First-principles data

When C2H2 adsorbed on Mo(110) is calculated with rev-vdW-DF2 (remark: this method missed its lab check), the adsorption energy E_ads (negative = bound) is -4.13 eV and the formation energy with CH4(g) and H2(g) as reference states is 0.37 eV. We ran r2SCAN+rVV10 on bis(1-dimethylamino-2-methyl-2-propoxo)germanium adsorbed on hydroxylated α-Al2O3(0001), with 15.3 bridging OH per nm² (molecular adsorption, coverage 0.73 nm⁻²) and found that its shortest H···O hydrogen-bond distance (surface O-H donor) is 1.79 Å, its largest Ge-N bond length change, adsorbed minus free molecule is -0.072 Å, its largest Ge-O bond length change, adsorbed minus free molecule is -0.028 Å and its largest C-O bond length change, adsorbed minus free molecule is 0.018 Å.